Calculations on the band of the antisymmetric Hf-N stretch of N bonded to two C and Hf (mixed with the rock of CH3 bonded to N; one mode per cell) at the reacting site after the step N-H* + Hf(NMe2)4 → N-Hf(NMe2)3* + HNMe2 on β-Si$_{3}$N$_{4}$(0001) surface terminated with 6.0 NH$_{2}$ and 6.0 NH per nm² (in-plane cell area of 1.5 nm²) with r2SCAN+rVV10 (remark: the product may have lower forms) yield a mean length of the stretching bonds of 2.070 Å and a Cartesian force constant between the bond's two atoms (along the bond) of 14.4 eV/Å².
With HSE06, we obtain for Fe on Ga's site in beta-Ga2O3 [C2/m] (on the 4i site with 6 O neighbours at a mean 2.00 Å, with the pure elements as reservoirs) (remark: a hybrid suits this metal reservoir poorly; not checked against measurements) a formation energy with Fermi level at valence band top (charge +2) of -0.27 eV.
With DD-RSH-CAM, we obtain for lithium at an interstitial site in cubic zinc telluride (ZnTe) [F$\bar{4}$3m, #216] (remark: the guest may have taken a host atom's site; this charge state isn't settled) a distance from the Li atom to its nearest neighbour, Te (charge -1) of 2.55 Å.
Calculations on an ordered monolayer of the amine C8H19N (R-NH2 → RNH2*, R = octyl) on clean rutile SnO$_{2}$(110) slab (molecular coverage 2.33 nm⁻², 1 per periodic cell) with BEEF-vdW on rev-vdW-DF2 geometries (remark: not checked against measurements; sensitive to the slab's thickness) yield a reaction energy per molecule (from the uncoated surface and the gas, negative if favourable) of -2.03 eV.